{"compound": "Ba1 Hf2 O6 Pb1", "space_group": "P4/mmm, tetragonal", "method": "PBE", "remark": "doubtful", "electron effective mass m* [m0]": 0.76}
{"compound": "Al7 Ga1 P8", "space_group": "Pm, monoclinic", "system": "uniaxial [010] strain of +1%", "method": "r2SCAN", "mean atomic volume [Å3/atom]": 20.6}
{"compound": "marcasite-type FeSe2", "space_group": "Pnnm, orthorhombic", "system": "uniaxial [001] strain of +3%", "method": "LDA", "remark": "doubtful; without LO-TO splitting", "highest-frequency Γ mode without LO–TO splitting [1/cm]": 326}
{"compound": "N2 V1 Zr1", "space_group": "P-3m1, trigonal", "system": "under biaxial strain of -4.5% in the (0001) plane, other dimensions fixed", "method": "SevenNet-l3i5 (machine-learned potential)", "energy relative to the unstrained structure [meV per atom]": 88.63, "mean in-plane stress (negative in compression) [GPa]": -31.85}
{"compound": "cubic perovskite PbSnO3", "space_group": "Pm-3m, cubic", "method": "LDA", "B_0 [GPa]": 181}
{"compound": "TiSiC2", "space_group": "P63mc", "system": "-3% biaxial strain in the (0001) plane", "method": "PBEsol", "calculated direct gap E_g,dir [eV]": 0.630}
{"compound": "W2MoSe9", "space_group": "Cmmm", "method": "PBE", "mean atomic volume [Å3/atom]": 33.0}
{"compound": "Mg5 Se4 Te1", "space_group": "I-4m2, tetragonal", "method": "PBEsol", "elastic stiffness constant C13 [GPa]": 40.08, "elastic stiffness constant C33 [GPa]": 53.90, "elastic stiffness constant C44 [GPa]": 20.25, "ν (Hill average)": 0.359, "speed of sound (longitudinal, polycrystalline) [km/s]": 4.335, "transverse sound velocity v_t of the polycrystalline aggregate [km/s]": 2.032}
{"compound": "Co3 Fe2 Pt3", "space_group": "Fmmm, orthorhombic", "method": "LDA", "mean density of states in a window of roughly ±0.2 eV centred on E_F [states/eV per atom]": 0.928, "spin polarisation near the Fermi level [%]": -43.31, "maximum local spin moment [μ_B]": 2.736}
{"compound": "ScFeO3", "space_group": "R-3", "system": "on the lattice of GaFeO3", "method": "PBE", "magnetization M [μB per atom]": 0.00}
{"compound": "Co1 Mn1 Ni6", "space_group": "P4/mmm, tetragonal", "system": "uniaxial [110] strain of -3%", "method": "LDA", "magnetization M [μB per atom]": 1.05}
{"compound": "O6 Si2 Sn1", "space_group": "C222, orthorhombic", "method": "mBJ", "remark": "doubtful", "directionally averaged hole effective mass (harmonic mean) [m0]": 2.696}